Calculated properties

[DFT (r2SCAN)] Al₇N₂P₂Sb₃ (R3m, rhombohedral): ρ = 3.659 g/cm3, avg. NN distance rNN = 2.260 Å, cell parameter a = 3.869 Å, c-axis lattice parameter = 67.63 Å, mean first-shell distance at the Al site = 2.404 Å
[MACE-MPA-0+D3(BJ) (machine-learned potential)] Cs₂HfBr₅I (I4mm, tetragonal): atomic volume = 37.3 Å³ per atom
[hybrid DFT (HSE06)] Co-Pd-Ni compound Co₂PdNi₆ (C2/m, monoclinic) (remark: doubtful: the cell isn't fully relaxed): N(E) within ~0.2 eV of EF = 0.343 states/eV per atom, spin polarisation in the vicinity of the Fermi level = -33.87 %, highest spin magnetic moment among all atomic sites = 2.338 Bohr magnetons
[BLYP] Pb₃SSeTe (Imm2, orthorhombic): atomic volume = 33.2 Å³ per atom
[DFT (PBEsol)] 8H-SiC: electron band mass = 0.37 mₑ; vs experiment: SiC (α, P63mc): electron mass 0.6 m_e (averaged effective mass)
[r²SCAN+D3(BJ)] C2H12Ga2N2 (P21/c), at 2 GPa: atomic volume = 8.2 Å³ per atom
[DFT (PBEsol)] CmO2 (Fm-3m), -1.5% biaxial strain in the (111) plane: cell parameter a = 5.333 Å, ρ = 12.23 g/cm3, avg. NN distance rNN = 2.295 Å, shortest Cm–neighbor distance in the first coordination shell = 2.295 Å, largest Cm–neighbour separation in the first coordination sphere = 2.353 Å, out-of-plane strain ε⊥ for the (111) orientation = 1.903 %
[WC] calcium hafnium iron oxide (Ca₂HfFeO₆) (Fm3̄m, cubic): computed band gap = 0.00 eV
[vdW-DF3-opt2] aluminum silicide (Al₆Si₅) (R3̄c, rhombohedral), under 10 GPa: directionally averaged hole effective mass (harmonic mean) = 0.355 mₑ
[DFT (LDA)] Ti3SiC (Pm-3m): atomic volume = 13.4 Å³ per atom
[vdW-DF-cx] Co₄STe₃ (P4mm, tetragonal): computed band gap = 0.00 eV
[PBEsol+D3(BJ)] tin sulfide (SnS₂), two-dimensional crystal, +2% in-plane biaxial strain: conduction band minimum below the vacuum level = 5.30 eV
[DFT (LDA)] Cr-Rh compound CrRh₂ (Pnma, orthorhombic): N(E) within ~0.4 eV of EF = 0.921 states/eV per atom
[DFT (PBEsol)] Fe-Pd-Ag compound FePd₃Ag (Cmcm, orthorhombic): N(E) within ~0.2 eV of EF = 0.617 states/eV per atom, spin polarisation in the vicinity of the Fermi level = -49.98 %, highest spin magnetic moment among all atomic sites = 3.309 Bohr magnetons
[SevenNet-l3i5 (machine-learned potential)] Y2ScAlO6 (R-3): heat of formation = -3.36 eV per atom
[HSE06+D3] lanthanum bromide (LaBr₃) (R3̄, rhombohedral): ρ = 3.759 g/cm3, avg. NN distance rNN = 2.942 Å, cell parameter a = 7.668 Å, c-axis lattice parameter = 19.71 Å, La-site bond length averaged over the 6 nearest neighbours = 2.944 Å; vs experiment: LaBr3 (P63/m): density 5.057 g/cm³ (298 K)